First-principles data

4H-carborundum, Cl–O defect pair (Cl_C–Oᵢ), 4H, k site of the C sublattice, charge state 0 with S = 1/2, near-Cs symmetry; PBEsol on HSE06 geometries; net unpaired spin on all carbon atoms combined 0.31 electrons; net unpaired spin on all chlorine atoms combined 0.02 electrons; net unpaired spin on all oxygen atoms combined 0.00 electrons; net unpaired spin on all silicon atoms combined 0.67 electrons